DFT results

VTeS [P2/m, No. 10], alternating spin-up and spin-down (001) planes by r2SCAN+D3(BJ) → computed band gap 0.00 eV
C$_8$H$_{18}$N$_2$O$_4$ [C2/m, No. 12], pressurized to 4.5 GPa by DFT (LDA) → computed band gap 4.45 eV
KLiNb2S6 [R3], +3% biaxial strain in the (10-10) plane by MN15 → computed band gap 3.50 eV
Al$_7$P$_4$Sb$_3$ [R3, No. 146], -3% (11$\bar{2}$0) biaxial strain by TPSSh → computed band gap 1.39 eV
lanthanum tantalate [Pbca, No. 61] by MS-PBEl → computed band gap 2.83 eV
InAg2Sn4 [C2/m], on the lattice of PdAg2Sn4 by DFT-PBEsol → computed band gap 0.00 eV
orthorhombic BaSi2 [Pnma], -1.5% biaxial strain in the (010) plane by DFT-HSE06 → computed band gap 1.32 eV; vs measured: unstrained BaSi2 (orthorhombic, BaSi2 type, Pnma): band gap = 1.3 eV (300 K, indirect; one of two listed values)
Ag$_7$Al$_3$ [C2/m, No. 12], sheared by +2.25% between the [001] and [010] axes by BEEF-vdW → computed band gap 0.00 eV
Ga$_2$BP$_2$As [I$\bar{4}$m2, No. 119], cell parameters taken from Al$_2$BP$_2$As by PBEsol+D3(BJ) → computed band gap 0.50 eV
2H-tantalum disulfide, uniaxial strain ε = +1.2% along [1$\bar{1}$00] by HSE06+D3(BJ) → computed band gap 0.00 eV
Mg$_2$Pt$_4$B [Cmmm, No. 65] by DFT-HSE06 → computed band gap 0.00 eV
Ca$_2$CrO$_3$Br [P4/nmm, No. 129] by HSE06+D3(BJ) (remark: not the ground state) → computed band gap 3.64 eV